DFT results

[r2SCAN+rVV10] EuMn2Sb2 (space group P-3m1): europium 5d occupation number per atom = 1.6, europium 4f occupation number per atom = 6.9, mean energy of the filled europium 4f states measured from the Fermi level = -0.34 eV, manganese 3d occupation number per atom = 5.4, mean energy of the filled manganese 3d states measured from the Fermi level = -3.95 eV, antimony 5s occupation number per atom = 1.6